Computed values

* intermetallic Ca<sub>2</sub>GaAl<sub>2</sub> (C2/m, monoclinic), Li-for-Ga substitution, 1 of 6 replaced: PBEsol substitution energy 1.21 eV